First-principles data

Q: What does DD-PBE0 on HSE06 geometries give for Sn on In's site next to Zn on In's site in bixbyite In2O3 (Ia-3) (charge +1, spin 1/2, on the In site with 6 O at a mean 2.19 Å and the In site with 6 O at a mean 2.19 Å, about C1 symmetry, nucleus: In with 6 O at 2.12 to 2.29 Å, 4.79 Å from the atom with the most spin) (remark: a lower, rearranged state exists)?
A: The C<sub>Q</sub>(¹¹⁵In) is -108 MHz and the Voronoi atomic spin population ρ is 0.000 electrons.